Calculated properties

Compound	Space group	Case	Method	Remark	Threshold defect concentration (lowering the lattice thermal conductivity at 300 K by 10%) [cm⁻³]	Threshold defect concentration (lowering the lattice thermal conductivity at 300 K by 50%) [cm⁻³]
3C-SiC	F-43m	interstitial Ti, charge +4, no free-carrier scattering	HSE06 (partly with r2SCAN force constants) + T-matrix and Boltzmann transport	the same calculation in r2SCAN missed its lab check on dopants that give free carriers; the defect's scattering is probably a little low; may not be converged in the phonon mesh; from a small supercell, whose images affect the defect strongly	3.7e+18	6.4e+19
sapphire (Al$_2$O$_3$)	-	Pd at the Al position, direction-averaged, defect charge +1, carrier-phonon scattering not included	PBEsol (partly with r2SCAN force constants) + T-matrix and Boltzmann transport	the same calculation in r2SCAN missed its lab check on dopants that give free carriers; the defect's scattering is probably a little low	3.8e+19	6.1e+20